First-principles data

Q: What does DFT (r2SCAN) give for Ti₄NH (I4₁md)?
A: The magnetic moment is 0.00 μB/atom.

Q: What does rev-vdW-DF2 give for Bi₂OSe₂ (P4/nmm)?
A: The magnetic moment is 0.00 μB/atom.

Task: estimate the DFT (r2SCAN) result for AgGaOS (P21/c).
Answer: magnetic moment 0.00 μB/atom

Task: estimate the DFT (r2SCAN) result for Ga₂SiTe (I4̄2d).
Answer: magnetic moment 0.00 μB/atom

Q: What does DFT (r2SCAN) give for ordered In₀.₅Al₀.₅N (Pna2₁)?
A: The magnetic moment is 0.00 μB/atom.

Q: What does DFT (r2SCAN) give for ordered Mg₀.₈Zn₀.₂O (C2/m)?
A: The magnetic moment is 0.00 μB/atom.

Q: What does DFT (r2SCAN) give for Sc₃As₂S (Immm)?
A: The magnetic moment is 0.00 μB/atom.

Task: estimate the r²SCAN+rVV10 result for La₃GeTe₂ (Immm).
Answer: magnetic moment 0.00 μB/atom

Task: estimate the DFT (r2SCAN) result for CsPrO₂ (P6₃/mmc) (remark: 4f moments left out).
Answer: magnetic moment 0.00 μB/atom

Task: estimate the DFT (r2SCAN) result for Y₂Pd₅Au₅ (C2/m).
Answer: magnetic moment 0.00 μB/atom

Q: What does HSEsol give for SrMg₈Cd₂₃Se₃₂ (P4̄2m)?
A: The magnetic moment is 0.00 μB/atom.

Q: What does HSEsol give for Sr8Ta15PO48 (P1)?
A: The magnetic moment is 0.00 μB/atom.

Q: What does DFT (r2SCAN) give for CsCl-type ScMg (remark: the magnetic order is undecided)?
A: The magnetic moment is 0.00 μB/atom.

Task: estimate the DFT (r2SCAN) result for ScCo₂Ga₃ (Cmcm).
Answer: magnetic moment 0.00 μB/atom

Q: What does DFT (r2SCAN) give for TaPt₁₂Al₃ (P4/mmm)?
A: The magnetic moment is 0.00 μB/atom.

Q: What does DFT (r2SCAN) give for chalcopyrite CuAlTe₂?
A: The magnetic moment is 0.00 μB/atom.

Q: What does DFT (r2SCAN) give for Rb₂ZrO(P₂O₇) (Pnma)?
A: The magnetic moment is 0.00 μB/atom.

Q: What does r²SCANh give for Ru2Ge3 (P-4c2)?
A: The magnetic moment is 0.00 μB/atom.

Task: estimate the DFT (r2SCAN) result for V₂Cu (Immm).
Answer: magnetic moment 0.00 μB/atom

Q: What does DFT (r2SCAN) give for Sm₂Pt₃Ge₅ (Ibam) (remark: 4f moments left out)?
A: The magnetic moment is 0.00 μB/atom.

Q: What does r²SCAN+rVV10 give for BaSb₃ (C2/m)?
A: The magnetic moment is 0.00 μB/atom.

Q: What does r²SCAN+rVV10 give for Rb2CO3 (P21/c)?
A: The magnetic moment is 0.00 μB/atom.

Task: estimate the r²SCAN+rVV10 result for La₄SI₅ (C2/m).
Answer: magnetic moment 0.00 μB/atom

Task: estimate the DFT (r2SCAN) result for WSn (P2₁3).
Answer: magnetic moment 0.00 μB/atom

Task: estimate the DFT (PBEsol) result for Cs₃CdTe₃ (C2/m).
Answer: magnetic moment 0.00 μB/atom

Task: estimate the DFT (r2SCAN) result for ScBC (P6₃/mmc).
Answer: magnetic moment 0.00 μB/atom

Task: estimate the r²SCAN+rVV10 result for Sb₂S (P3̄m1).
Answer: magnetic moment 0.00 μB/atom

Task: estimate the DFT (r2SCAN) result for ordered CdTe₀.₂₅Se₀.₇₅ (Pmm2).
Answer: magnetic moment 0.00 μB/atom

Q: What does r²SCAN+U+rVV10 give for MgV5O10 (P1)?
A: The magnetic moment is 0.44 μB/atom.

Q: What does optB86b-vdW give for MgIn₂GeN₄ (Pmn2₁)?
A: The magnetic moment is 0.00 μB/atom.

Q: What does r²SCAN+rVV10 give for Cs₃Bi₂Br₉ (P3̄m1)?
A: The magnetic moment is 0.00 μB/atom.

Task: estimate the rev-vdW-DF2 result for CaSnBr₄ (C2/m).
Answer: magnetic moment 0.00 μB/atom